Calculated properties

We ran hybrid DFT (HSE06) on a Pt substitutional on Si (PtSi) in 4H-silicon carbide (4H polytype, charge 0, spin 1, on the hexagonal site of Si, about Cs symmetry, nucleus: C with 4 Si at 1.88 to 1.89 Å, 4.76 Å from the atom with the most spin, mean of 4 alike) (remark: the ground state is unsure) and found that its A_iso(¹³C) is 6.98 MHz, its dipolar ¹³C hyperfine coupling constant T (A∥ = a_iso + 2T) is 1.11 MHz, its spin-up minus spin-down electron count in the atom's Voronoi cell is 0.020 electrons, its net s-electron spin within the atom's projector augmented-wave sphere is 0.003 electrons and its PAW-sphere p spin population of the atom is 0.011 electrons.